Simulation summary

r2SCAN+rVV10 gives a vacuum-separated ZrO2 (101) slab containing 6 cation planes and constructed from the tetragonal structure (space group P42/nmc) (indices referred to a 3.6 × 3.6 × 5.2 Å cell, clean surfaces, 2 Gd substituting for Zr and 1 O vacancy per 45 Å² surface cell, dopants in the second cation layer from the surface) (remark: not checked against measurements) a dopant formation energy with bixbyite Gd2O3 as source and monoclinic ZrO2 as sink of -0.594 eV per Gd and a change in vacuum-level offset upon doping (face nearer the dopants minus far face) of -1.07 eV.
r2SCAN on r2SCAN+rVV10 geometries gives a free-standing (-111) slab of monoclinic (P21/c) HfO2 with 6 cation layers (2 Hf replaced by Gd in the middle of the film, with 1 O vacancy, per 44 Å² cell, no adsorbates) (remark: not checked against measurements) a dopant formation energy with bixbyite Gd2O3 as source and monoclinic HfO2 as sink of 0.832 eV per Gd and a magnitude of the doping-induced change in the vacuum-level step of 0.57 eV.
PBEsol on r2SCAN+rVV10 geometries gives a freestanding (001)-oriented Hf0.5Zr0.5O2 thin film 6 cation layers thick, cut from the ferroelectric orthorhombic Pca2_1 phase (polar axis c, Hf and Zr in alternate planes, 1×2 cell, with 2 × (OH⁻ added on the positive face and H⁺ added on the negative face), doped with 2 Gd for Hf and 1 O vacancy per 53 Å² cell, dopants in the outermost cation layer at the polarization's positive face) (remark: not checked against measurements; includes a lasting rearrangement of the host) a dopant formation energy with bixbyite Gd2O3 as source and monoclinic HfO2 as sink of -0.354 eV per Gd.